Computed values

Task: estimate the r2SCAN meta-GGA result for a fluorine atom occupying a carbon lattice site (next to 6 Zr) in HfZr3Al2C2 (P3m1) (sublattice concentration 1/8).
Answer: a 3.297 Å, unit-cell parameter c 14.50 Å, average of the 6 shortest interatomic distances from the doping site 2.397 Å and relative change in volume per atom -0.691 %

Task: estimate the HSE06 hybrid DFT result for Zr3TiVN5 (Imm2) (remark: not the ground state).
Answer: D(E) averaged from about 0.2 eV below to about 0.2 eV above EF 0.231 states/eV per atom, spin polarization P close to the Fermi level -6.69 % and maximum atom-resolved spin moment 2.141 μ_B

Task: estimate the DFT-LDA result for a neutral vacant niobium site (next to 3 Nb and 5 Ru) in Nb2Ru (P-3m1) (in the ruthenium-rich limit, using a cell of 54 atoms) (remark: doubtful: it includes the strain energy of another functional's geometry).
Answer: defect formation energy 3.17 eV

Q: What does DFT (PBEsol) give for Pt6Zn2PbSb3 (Pm)?
A: The K0 is 129 GPa.

Q: What does r2SCAN meta-GGA give for AuBS2 (P21)?
A: The average bond length from Au to its 5 closest atoms is 2.465 Å.

Task: estimate the MACE-MPA-0 (machine-learned potential) result for an antimony atom occupying a phosphorus lattice site (7-fold site) in Sc3P2 (Pnma) (sublattice concentration 1/16).
Answer: substitutional energy 1.80 eV

Q: What does HSE06 hybrid DFT give for I substituting for S (site 3 of 3) in Cd6S5Se (Pmmm) (1 in 20)?
A: The substitutional energy is 0.69 eV.

Q: What does r2SCAN meta-GGA give for a (11-20)-oriented slab of MgZnIn (around 9 angstroms thick, outermost indium swapped out for aluminum)?
A: The vacuum work function is 4.21 eV.

Q: What does r2SCAN meta-GGA give for a chromium atom occupying an iron lattice site in β-LiFePO4 (sublattice concentration 1/4) (remark: doubtful: the reference from which the result counts may be unsound)?
A: The substitutional energy is -0.90 eV.

Task: estimate the DFT (PBEsol) result for CuRu2PtZn (C2/c).
Answer: K0 235 GPa

Q: What does optB88-vdW give for a molybdenum atom occupying a silicon lattice site in Ta2Si (I4/mcm) (sublattice concentration 1/8) (remark: doubtful: it includes the strain energy of another functional's geometry)?
A: The substitutional energy is 2.44 eV.

Task: estimate the r2SCAN+rVV10 result for BaNi3 (R-3m).
Answer: atomic volume 18.9 Å^3/atom

Task: estimate the PBEsol+DMFT result for Cr2Rh5 (C2/c).
Answer: largest persistent d-electron local moment in the paramagnet 0.734 μ_B, maximum instantaneous local moment of a d shell 2.265 μ_B and quasi-particle mass in units of the bare band mass 1.437

Q: What does MGGAC give for a neutral copper-on-aluminum antisite defect in CuGaAl (P4/nmm) (24-atom host supercell)?
A: The D(E) averaged from about 0.4 eV below to about 0.4 eV above EF is 0.290 states/eV per atom.

Task: estimate the r2SCAN meta-GGA result for AsP3 (R3).
Answer: elastic tensor component C44 40.48 GPa, νH 0.267, longitudinal wave velocity of the polycrystalline aggregate 4.744 km s⁻¹, vt (polycrystal) 2.675 km s⁻¹ and elastic Debye temperature θD 322.9 K

Task: estimate the DFT (PBEsol) result for MgCdHg2S4 (I-42m).
Answer: a 5.832 Å, unit-cell parameter c 11.54 Å, crystallographic density Dx 5.638 g/cm³, mean nearest-neighbour (NN) spacing 2.483 Å and average bond length from Hg to its 4 closest atoms 2.546 Å